Simulation summary

Within r2SCAN meta-GGA, Y7GaS5 (space group Cmcm) is found to have a number of electrons outside the atoms per formula unit of 0.13.